Calculated properties

We ran r2SCAN+U on BeMnO₂ [No. 29] and found that its largest atomic moment is 4.01 μB, its magnetisation is 0.00 T and its lead of parallel spins over the best other order is -182 meV per magnetic atom.